Simulation summary

r²SCAN gives vanadium molybdenum oxide (VMo3O8) (space group P1) a volumetric mass density of 5.99 g cm⁻³, a formation energy with respect to competing phases of 28 meV atom⁻¹, a cohesion energy of 5.91 eV per atom and a total density of states (TDOS) at E_F of 0.18 per eV per atom.